Calculated properties

Crystal & Space group & System & Functional & Remark & Result \\
\hline
W4Mo & C2/m & +2.4% biaxial strain in the (100) plane & GGA-PBEsol & - & electronic density of states near the Fermi level (within about 0.2 eV) 0.499 states/eV per atom; strain energy E$_s$ 29.07 meV atom⁻¹; average in-plane stress (σ$_{xx}$ + σ$_{yy}$)/2 (tensile > 0) 12.12 GPa \\
PtCoNi$_2$Si$_4$ & Pm & - & GGA-PBEsol & - & electronic density of states near the Fermi level (within about 0.2 eV) 0.277 states/eV per atom \\
NbP & P-6m2 & +1.5% biaxial strain in the (0001) plane, other dimensions held & WC & - & electronic density of states near the Fermi level (within about 0.2 eV) 0.278 states/eV per atom; average v$_F$ 3.155 10⁵ m/s \\
face-centered cubic Pt & - & -0.5% biaxial strain in the (001) plane & rev-vdW-DF2 & - & electronic density of states near the Fermi level (within about 0.2 eV) 1.836 states/eV per atom; average v$_F$ 4.161 10⁵ m/s; strain energy E$_s$ 0.447 meV atom⁻¹; average in-plane stress (σ$_{xx}$ + σ$_{yy}$)/2 (tensile > 0) -1.178 GPa \\
HfZrPtAl & F-43m & - & GGA-PBE & - & electronic density of states near the Fermi level (within about 0.2 eV) 1.608 states/eV per atom; average v$_F$ 2.341 10⁵ m/s \\
SnMoSe4 & P3m1 & - & LDA & doubtful & electronic density of states near the Fermi level (within about 0.2 eV) 0.301 states/eV per atom \\
Li$_2$AgP & P6$_3$/mmc & - & LDA (VWN) & - & electronic density of states near the Fermi level (within about 0.2 eV) 0.072 states/eV per atom \\
CrCS & Pmn21 & +1.6% biaxial strain in the (001) plane & GGA-PBEsol & - & electronic density of states near the Fermi level (within about 0.2 eV) 0.666 states/eV per atom; strain energy E$_s$ 4.531 meV atom⁻¹; average in-plane stress (σ$_{xx}$ + σ$_{yy}$)/2 (tensile > 0) 3.942 GPa \\